r2SCAN+rVV10 gives the band of the O-H stretch of hydrogen-bonded OH bonded to Hf and Si (one mode per cell) at the reacting site before the step O-H* + O-HfCl3* → (O)2HfCl2* + HCl (earlier: HfCl4 binds at O-H and loses Cl as HCl) on amorphous SiO2 surface model (OH coverage = 4.1 nm⁻²) (1.5 nm² per periodic cell) (remark: not checked against measurements; one small patch, and a learned potential made the glass) an IR intensity per cell from the dynamic dipole normal to the surface of 96 km/mol.
DFT-PBEsol gives the band of the Si-Cl stretch of Cl bonded to Si (one mode per cell) at the reacting site after the step SiH3Cl(g) → SiH2Cl* + H* (at the two atoms of one dimer (bare Si and bare Si)) on pristine Si(001)(2×1) (2.4 nm² per periodic cell) (remark: not checked against measurements; the product may have lower forms) an IR intensity per cell from the dynamic dipole normal to the surface of 4.2 km/mol.
rev-vdW-DF2 predicts that the band of the O-H stretch of hydrogen-bonded OH bonded to Si (9 modes per cell) on β-Si3N4(0001) surface terminated with 6.0 OH and 6.0 NH per nm² (1.5 nm² per periodic cell) (remark: not checked against measurements) has an IR intensity per cell from the dynamic dipole normal to the surface of 70 km/mol.